Computed values

AM05 gives B20 PtAl [P2₁3] a density of states within about 0.4 eV of the Fermi level of 0.234 states/eV per atom.
PET-OMat-S (machine-learned potential) gives a Ba₆Mg₂In(100) slab [Fmmm] (thickness t = 9.1 Å) a surface energy of 0.27 J/m2.
MACE-MPA-0 (machine-learned potential) gives a Sn₂Ge₃C(11-20) slab [P3m1] (thickness t = 7.9 Å) a surface energy of 0.59 J/m2.
r²SCAN gives Si-site Ge (Ge_Si) in Fe₅Si [P4/mmm] (site fraction 1/4) (remark: doubtful: it includes the strain energy of another functional's geometry) a substitution energy of 0.81 eV.
GGA-PBEsol predicts that KAgReCl6 [P312] has a magnetic moment of 0.33 μB/atom.
HSE gives Cu substituting for Ca in CaInAlF6 [P312] (1 in 6) a substitution energy of 6.59 eV.
r2SCAN+rVV10 gives Ti₄Ni₄Ge₃Si [Pm] a density of states within about 0.4 eV of the Fermi level of 0.479 states/eV per atom.
PET-OMAD-S (machine-learned potential) predicts that Hf-site Zr (Zr_Hf) in Hf₂PdSi₂ [P4/mbm] (site fraction 1/12) has a substitution energy of -0.23 eV.
HSE gives the (110) surface of TiIrO4 [I41md] (6.9 Å film) a density of states within about 0.2 eV of the Fermi level of 0.255 states/eV per atom.
GGA-PBEsol predicts that a (001) film of MoNi₂ (~8 Å thick ({0001} of the parent hexagonal lattice), outermost Ni replaced by Pd) has a mean distance to the nearest neighbour of 2.520 Å, a height between the outermost atoms of 6.632 Å and a distance from a replaced site to the nearest atom of the rest of the film of 2.553 Å.
r²SCAN predicts that a neutral La-on-Ba antisite (La_Ba) in Ba₂LaRuO₆ [P-1] (relative to the pure elements, supercell of 30 atoms) (remark: not the ground state) has a formation energy of -1.17 eV.
GGA-PBEsol predicts that a neutral N-on-Br antisite (N_Br) in Ba₂CN₂BrI [Cm] (supercell of 28 atoms) (remark: doubtful: it relaxed to a cell whose proportions differ from the given one's by over 8%) has a net spin moment of the cell of 2 μB and a largest spin moment on one atom of 1.669 μB.